Calculated properties

r²SCAN predicts that interstitial Ti (Ti_i) in cubic zinc(II) sulfide (remark: the spin is unsure; a lower state may be missing) has a N_unpaired (q = +4) of 0.0, a N_unpaired (q = +3) of 1, a N_unpaired (q = +2) of 2, a N_unpaired (q = +1) of 3, a local magnetic moment on the Ti atom in charge state +3, within its PAW sphere of 0.83 μB and a local magnetic moment on the Ti atom in charge state +2, within its PAW sphere of 1.51 μB. DD-PBE0 on HSE06 geometries gives a defect pair of a F substitutional on C and a vanadium substitutional on Si in 4H-carborundum (4H polytype, charge +3, spin 1/2, on the quasi-cubic site of C and the quasi-cubic site of Si, about C1 symmetry, nucleus: V with 4 C at 1.89 to 2.18 Å and 3 Si at 2.56 to 2.62 Å, part of the defect and with the most spin) (remark: transition-metal guests' couplings missed their lab check; the orbital term is left out, and may be large) an isotropic ⁵¹V hyperfine coupling constant of -98.7 MHz and an axial anisotropy (A_∥ − A_iso)/2 of the ⁵¹V hyperfine tensor of -85.9 MHz. r2SCAN+rVV10 predicts that the etch step (*NH)SiF2(CH3) + HF(g) → *NH2 + SiF3(CH3)(g) (HF breaking the last Si-N back bond) on α-cristobalite SiO2(101) with 4.9 single silanols per nm² (1.63 nm² cell) has a length of the newly formed N–H bond in the product of 1.01 Å. HSE06 predicts that a Zn substitutional on Ti (ZnTi) in anatase titania (space group I41/amd, #141) (net spin moment: 1 μB for charge -1, 0 μB for charge -2) (remark: one charge is never the lowest (negative U); from an extrapolated curve; such values missed their lab check) has a lattice relaxation energy in charge state -1, starting from the relaxed structure of charge state -2 of 1.30 eV and a Huang–Rhys factor for lattice relaxation after the charge-state change -2 → -1, evaluated in charge state -1 of 31. r2SCAN+rVV10 gives the reaction Si-C + CH3OH → Si-OCH3 + H-C of one molecule with one Si-C bond in hydrogenated amorphous SiC with 42 atomic percent hydrogen (simulated as Si40C44H60) (at one 1.89 Å bond picked for a low product, with the attacked Si bonded to 4 C, and the leaving C to 1 H and 3 Si at angles of 84°, 113° and 116° to the bond, before the molecule comes) (remark: the glass is a bond-switching model) an atoms-in-molecules (AIM) charge on the Si undergoing attack of 2.78 e and a Bader charge on the leaving C atom of -2.03 e. HSE06 on r2SCAN geometries predicts that an In atom (bonded to 6 O at 2.11 to 2.31 Å) in amorphous InGaO_x (In/Ga = 2/1) (pristine, quenched model 5) (remark: such values missed their lab check, which had only other elements; a learned potential made the glass) has a C_Q (e²qQ/h) of ¹¹⁵In of 174 MHz. r2SCAN with HSE06 band edges gives a Se substitutional on O (SeO) in dysprosium(III) oxide (space group Ia-3, #206) (remark: an unsure finite-size correction; the host's gap may be too narrow; 4f levels left out) a (4+/2+) defect level above the top of the valence band of 1.17 eV and a (4+/2+) defect level below the bottom of the conduction band of 4.28 eV. rev-vdW-DF2 gives the reaction Al(hfac)Cl* → AlCl* + hfac* on Al/Cu-terminated η2-CuAl(001) (axes b < c < a) (hfac: hexafluoroacetylacetonate) (remark: this method missed its lab check; the saddle has no imaginary mode on a rigid slab; the barrier may be too low, as DFT didn't follow the whole path) an E_TS − E_IS, with the adsorbed reactant as initial state of 1.72 eV. r²SCAN gives interstitial hydrogen near the interface of amorphous SiO2 on (010) β-Ga2O3 (1.6 Å into the amorphous SiO2 from interface 2, bonded to 1 O at charge +1, bonded to 1 Ga at charge -1, Fermi level at the VBM of β-Ga2O3, against H2 molecules) (remark: one site in one model; not checked against measurements) a formation energy of the +1 charge state of -2.91 eV. GGA-PBEsol gives polar orthorhombic (Pca21) ZrO2 with Sc on 12.5% of the cation sites and W on 6.25% of the cation sites (stress-free, one quasi-random Zr26Sc4W2O64 cell, uniform polarization reversal with oxygen crossing the cation planes, through Pbcm) (remark: not checked against measurements) a barrier height for polarization switching of 145.6 meV per formula unit, an E_reversed − E_initial (dopants fixed in place) of -0.6 meV per formula unit and a P_s = ΔP/2 along the c axis of 70.0 μC cm⁻². HSE06 predicts that C_Si + H near the SiO2/Si(001) interface (model 3) (3.6 Å from interface 1 on the Si side) (remark: one site in one model; this method missed its lab check) has an ε(0/-1) − E_VBM, Si of 0.85 eV. RPBE gives diffusion of the pair of substitutional C and a vacancy on Si sites along the coincidence interface of tetragonal MoSi2(110) with Ta-terminated WC-type TaN(0001) (4:9 coincidence cell, rotation angle 0.1°, TaN strained by 2.8% and 2.5%) (remark: the same calculation in r2SCAN missed its lab check; an idealized interface; may be too low, as the bulk's cell is small) a segregation energy relative to the same defect in bulk MoSi2 (negative = favourable) of -3.08 eV.